{"formula": "gallium mononitride", "case": "thin (110)-oriented layer, thickness ~10 Å, In replacing the outermost Ga atoms", "xc": "PBEsol", "average nearest-neighbor distance [Å]": 1.959, "vertical height h between the lowest and highest atoms [Å]": 8.393, "distance from a substituent to the closest unsubstituted atom of the slab [Å]": 2.055}
{"formula": "SnSiO₄", "sg": "P4̄2₁m, No. 113", "case": "(100) slab, slab thickness = 4.5 Å", "xc": "HSE06@PBE", "theoretical VBM–CBM gap [eV]": 4.3}
{"formula": "MnCoBi3Sb", "sg": "Pm", "xc": "SevenNet-l3i5 (machine-learned potential)", "remark": "doubtful: it relaxed to a cell whose proportions differ from the given one's by over 8%", "ΔHf [eV/atom]": 0.1}
{"formula": "low cristobalite (silicon(IV) oxide)", "case": "B_Si defect, 1-in-8 replacement", "xc": "PBE", "ΔE_sub [eV]": 4.1}
{"formula": "matlockite-type SrFBr", "sg": "P4/nmm", "case": "Te substituting for Br, 1 in 8", "xc": "PBEsol", "total spin moment ms of the cell [μ_B]": 1, "largest local magnetic moment (spin contribution) [μ_B]": 0.511}
{"formula": "indium aluminum nitride In₂AlN₃", "sg": "P3m1, No. 156", "case": "V_N⁰ defect (next to 3 Al and 1 In), 24 atoms per supercell", "xc": "r²SCAN", "remark": "doubtful: the moment doesn't fit the electron count, so bands are partly filled on this k-mesh", "total spin moment ms of the cell [μ_B]": 0.749, "largest local magnetic moment (spin contribution) [μ_B]": 0.035}
{"formula": "lithium molybdenum iron phosphide Li₄MoFe₃P₄", "sg": "Amm2, No. 38", "case": "V_Li⁰ defect (next to 4 Fe and 5 P), 24 atoms per supercell, pure elements as reference", "xc": "PBEsol", "remark": "doubtful: it includes the strain energy of another functional's geometry", "defect formation energy [eV]": 1.8}
{"formula": "RuSeTe", "sg": "Pmn21", "case": "(100) surface, 9.9 Å film", "xc": "BLYP", "IP [eV]": 4.7}
{"formula": "Ir-Cu-Al compound IrCu₃Al₅", "sg": "Imm2, No. 44", "xc": "PET-OMat-S (machine-learned potential)", "wavenumber of the lowest-lying optical phonon at the Brillouin zone centre (negative if imaginary) [cm-1]": 80.09}
{"formula": "Ga₆P₅As", "sg": "Pmm2, No. 25", "case": "As_P⁰ defect (site 2 of 3), 24 atoms per supercell", "xc": "PBE", "average nearest-neighbor outward relaxation at the defect site [Å]": 0.064, "largest atomic shift in the host crystal [Å]": 0.070}
{"formula": "Ca4Sb2Se", "sg": "P-6m2", "xc": "PBE+D3", "remark": "doubtful: it includes the strain energy of another functional's geometry", "ΔHf [eV/atom]": -1.2}
{"formula": "SnSSe", "sg": "C2/m", "xc": "PBE+D3(BJ)", "average volume per atom [Å^3/atom]": 24}